amorphous SiO₂ surface bearing 4.1 OH per square nanometer, etch step (*O)2SiF2 + PF3(g) → (*O)SiF3 + *OPF2 (PF3 breaking the Si-O back bond; once the site has reacted with 1 HF), at the Si atom initially bonded to two F (1.57, 1.58 Å) and two O (1.60, 1.61 Å), 1.61 Å bond cleaved, 1.45 nm² surface cell by r2SCAN+rVV10 (remark: one patch of a glass that a learned potential made; one site of one small amorphous model; the surface is metastable, as it has a lower form; so low a frequency is only rough) -> transition-state imaginary frequency ν‡ (lower limit) 173 cm⁻¹
IGZO (InGaZnO₄) (P2/m), Se substituting for O, Ga and Zn ordered in rows, charge 0, on the O site with 1 Ga at 1.94 Å and 3 In at 2.21 to 2.23 Å, atom: In with 5 O at 2.11 to 2.29 Å and 1 Se at 2.52 Å, 2.5 Å from the defect by r²SCAN -> ground-state Bader charge of In 1.83 e, change in In Bader charge relative to the perfect crystal -0.11 e
nitrogen ingress at the (110) face of tungsten, 1.8 N nm⁻², initial state: lowest-energy site ≤ 2.15 Å deep, final state: lowest-energy site 2.15–4.3 Å deep by rev-vdW-DF2 -> ZPE-uncorrected overall barrier 1.70 eV, ZPE(TS) − ZPE(IS) -0.01 eV, pre-exponential factor at 300 °C 5.6e+12 s⁻¹
unsupported monoclinic θ-Al₂O₃(2̄01) film (C2/m, 2 cation layers), indices in the a, b, c = 11.8, 2.9, 5.6 Å setting, adsorbate-free by r2SCAN on r2SCAN+rVV10 geometries (remark: not checked against measurements) -> energy of the crystal that it was cut from relative to the bulk α (corundum, R-3c) phase 54.6 meV per cation